First-principles data

## Ca6Mg2CuAg3 (I4mm, No. 107)
r2SCAN+SOC results
E_form: -0.15 eV per atom